DFT results

- Dy$_{6}$LuO$_{36}$Pr$_{17}$ in P1, #1: r²SCAN ΔH$_{f}$ -3.67 eV atom⁻¹
- (210) AlCu surface in Pm$\bar{3}$m, #221: r²SCAN specific surface energy 1.11 J m-2
- ErPtSi in Pnma, (301) surface: r²SCAN specific surface energy 1.67 J m-2
- wurtzite BeO in P63mc: r2SCAN+rVV10 mass per unit volume 3.04 g/cc, energy relative to competing phases -2988 meV atom⁻¹, energy of cohesion 6.39 eV atom⁻¹ [experiment: density = 3.03 g/cm³ (293 K), cohesive energy = 283 kcal/mol, or 6.14 eV per atom (four-coordinate structure)]
- Ca$_{2}$GeO$_{4}$ in Fd$\bar{3}$m, #227: r2SCAN+rVV10 mass per unit volume 4.02 g/cc, energy relative to competing phases 136 meV atom⁻¹, energy of cohesion 5.55 eV atom⁻¹ [experiment: Ca2GeO4 (α): density = 3.62 g/cm³]
- CoScTe in F$\bar{4}$3m, #216: r2SCAN+rVV10 modulus of rigidity (G) 76 GPa, Young's modulus E 190 GPa
- Mg2IrGa3 in P63/mmc: r²SCAN mean atomic volume 16.3 Å³/atom
- ordered As$_{2}$Te$_{1.5}$S$_{1.5}$ in Pmc2$_{1}$, #26: r2SCAN+rVV10 mass per unit volume 5.08 g/cc, energy relative to competing phases 99 meV atom⁻¹, energy of cohesion 2.90 eV atom⁻¹, density of states at the Fermi level 0.04 per eV per atom
- ordered ZnGe$_{0.875}$Si$_{0.125}$TeO$_{6}$ in P312, #149: r2SCANh ΔH$_{f}$ -1.48 eV atom⁻¹
- CoGa$_{3}$Nb$_{2}$ in P6$_{3}$/mmc, #194: r²SCAN maximum on-site magnetic moment 1.26 μB, saturation magnetic polarisation J$_{s}$ 0.00 T, magnitude of the spin polarisation of the Fermi-level density of states 0.00 %, min(E$_{non}$-FM) − E$_{FM}$ -18 meV per magnetic atom
- BCoMo in Pnma, #62: r²SCAN elongation of the equilibrium morphology 1.03, flatness of the equilibrium crystal habit 1, surface area fraction of the dominant form on the equilibrium crystal shape 35 %, weighted surface energy γ̄ (Wulff shape) 3.40 J m-2, formation energy at a particle size of 5 nm -0.108 eV atom⁻¹, sphericity of the equilibrium crystal shape 0.95
- Mn$_{5}$Rh in Cmmm, #65: r²SCAN (remark: the magnetic order is undecided) maximum on-site magnetic moment 3.85 μB, saturation magnetic polarisation J$_{s}$ 0.45 T, magnitude of the spin polarisation of the Fermi-level density of states 10 %, min(E$_{non}$-FM) − E$_{FM}$ -261 meV per magnetic atom
- ordered PbZr$_{0.6}$Ti$_{0.4}$O$_{3}$ in Cm, #8, Al dopant on a Ti site (AlTi): r2SCAN, against HSE06's band edges donor ionization energy 3.35 eV, acceptor transition level relative to the valence band maximum 0.51 eV, depth of the deepest CTL from the closest band edge 0.51 eV, peak emission energy E$_{em}$ of the defect 2.49 eV, defect capture barrier E$_{b}$ (classical) 1.54 eV
- tau7-Al$_{3}$Fe$_{2}$Si$_{3}$: r²SCAN magnetic moment per atom 0.00 μB per atom
- Co$_{2}$FeSc in Fm$\bar{3}$m, #225: r²SCAN K$_{0}$ 143 GPa
- (001) BiLaTe surface in P4/nmm, #129: r²SCAN r2SCAN molecular adsorption energy of H$_{2}$O -0.78 eV